crystal  symmetry  case  method  remark  result
an isolated pair of neutral Br and Lu atoms  -  lowest electronic state found, relative to the separate atoms  scalar-relativistic r2SCAN  not checked against measurements  potential energy of interaction with the atoms 1.4 Å apart 36.17 eV; potential energy of interaction with the atoms 1.5 Å apart 22.82 eV; potential energy of interaction with the atoms 1.6 Å apart 13.70 eV; potential energy of interaction with the atoms 1.8 Å apart 3.051 eV; potential energy of interaction with the atoms 2 Å apart -1.969 eV; potential energy of interaction with the atoms 2.2 Å apart -4.154 eV
α-cristobalite SiO2(101) with 4.9 single silanols per nm²  -  C atom (in C10H25HfN2O; bonded to 2 H, N and C; one of 2 alike) of the adsorbed product of the step O-Hf(NEtMe)3* + tBuOH → O-Hf(NEtMe)2(OtBu)* + HNEtMe (earlier: Hf(NEtMe)4 binds at O-H and loses NEtMe as HNEtMe), coverage 0.61 per nm²  r2SCAN+rVV10  the product may have lower forms  C–H bond length 1.10 Å; C–N bond length 1.46 Å; d_C-C 1.53 Å; vertical distance above the highest heavy atom of the adsorbate-free surface 2.2 Å
W(110) (clean surface)  -  reaction HfCp(NMe2)3 → C11H22HfN3* + H* (by C-H scission; HfCp(NMe2)3 = (cyclopentadienyl)tris(dimethylamido)hafnium), 1.13 nm² supercell, gas pressure 10 Pa  transition-state theory on optB88-vdW//r2SCAN+rVV10  r2SCAN+rVV10 missed its lab check on sticking probabilities; crowded by its periodic images; the adsorbed molecule has a nearly broken bond  Arrhenius activation energy of the reaction from the adsorbed state at 250 °C 0.65 eV; log10 of the surface reaction rate constant relative to the adsorbed state, k in s⁻¹, T = 250 °C 4.5
[Mn(H2O)6]^3+ + NH3 <=> [Mn(NH3)(H2O)5]^3+ + H2O (aqueous)  -  -  ωB97M-V/SMD//B3LYP-D4 with no outer waters  this method missed its lab check; the method's mean absolute error on like measurements is 8.1 log units  decadic logarithm of the complexation constant at 25 °C 11.0; standard Gibbs free energy of reaction at 25 °C -62.8 kJ mol⁻¹
aqueous cleavage of the Si-Si bond of SiH(OSiH3)2-SiH3 (a cluster model of silicon's native oxide) by F⁻  -  1 M etchant, 3 more waters treated explicitly, associative channel  DLPNO-CCSD(T)/CBS//B3LYP-D4 plus ωB97M-V/SMD solvation  this method missed its lab check; the change with temperature is unreliable; B3LYP-D4 and ωB97M-V disagree, so the saddle may be misplaced  log10 of the Eyring rate constant per bond (s⁻¹) at 80 °C and 1 M etchant 1.8
polar o-Hf0.5Zr0.5O2 with 6.25% of the cations replaced by Sn  -  (001)-oriented film at +2% biaxial strain, single Hf15Zr15Sn2O64 special quasirandom structure  r2SCAN+rVV10  -  average dynamical charge of Sn, Born (transverse) 4.50 e; average dynamical charge of Hf, Born (transverse) 5.23 e; average dynamical charge of Zr, Born (transverse) 5.31 e; average dynamical charge of O, Born (transverse) -2.61 e
sphalerite-structure Ga0.75Sc0.25N:B (2.08 at.% of cations)  -  zero pressure, one Ga35Sc12BN48 SQS  PBEsol  not checked against measurements  energy referenced to the wurtzite polymorph 43.7 meV per formula unit
Mo  Im-3m  in compression along [111], other stresses relaxed  PBEsol  -  σ_true (compression positive) at compressive strain ε = 0.8% 2.38 GPa; σ_true (compression positive) at compressive strain ε = 2% 6.29 GPa; σ_true (compression positive) at compressive strain ε = 4% 13.5 GPa; σ_true (compression positive) at compressive strain ε = 6% 22.2 GPa; σ_true (compression positive) at compressive strain ε = 8% 32.7 GPa; σ_true (compression positive) at compressive strain ε = 10% 45.4 GPa
a-InGaZnO4  -  O atom (bonded to 1 In and 2 Zn; 3.27 Å from the defect) at interstitial H (charge -1; as a hydroxyl; nearest metals Zn at 2.4 Å, Zn at 2.4 Å, Zn at 2.5 Å, In at 2.7 Å and Ga at 2.8 Å)  LAK on r2SCAN geometries  such values missed their lab check; a learned potential made the glass; metals trap two of the electrons, and in HSE06 such forms are almost never as stable as charge +1; includes a lasting rearrangement of the glass  NQCC C_Q for ¹⁷O 4.85 MHz
gaseous Mo(NtBu)(OH)  -  name: (tert-butylimido)(hydroxo)molybdenum  binary-encounter-Bethe (BEB) theory on Hartree-Fock orbitals with an ωB97M-V threshold  not checked against measurements; Hartree-Fock's electronic state may differ from DFT's  electron-impact ionization rate constant (Maxwellian EEDF, Te = 2 eV) 6.6e-16 m³/s; electron-impact ionization rate constant (Maxwellian EEDF, Te = 3 eV) 4.3e-15 m³/s; electron-impact ionization rate constant (Maxwellian EEDF, Te = 5 eV) 2.5e-14 m³/s; electron-impact ionization rate constant (Maxwellian EEDF, Te = 10 eV) 1.3e-13 m³/s
Σ49 (853)[-111] symmetric tilt grain boundary in diamond-cubic Si  -  -  PBEsol  not checked against measurements; a lower structure may exist; may depend on the cell's size  excess energy of the grain boundary per unit area 0.762 J m⁻²
tetragonal YNiB4  I4/mmm  r²SCAN geometry  LAK + Boltzmann transport with a constant mean free path  not checked against measurements  [ρ(B) − ρ(0)]/ρ(0) (orbital, B ⊥ J, mean of three axes, Bλ = 100 T nm) 2.3 %; [ρ(B) − ρ(0)]/ρ(0) (orbital, B ⊥ J, mean of three axes, Bλ = 1000 T nm) 49 %; longitudinal Lorentz-force magnetoresistance Δρ/ρ0 (three-axis mean, B × mean free path = 100 T nm) 1.0 %; longitudinal Lorentz-force magnetoresistance Δρ/ρ0 (three-axis mean, B × mean free path = 1000 T nm) 23 %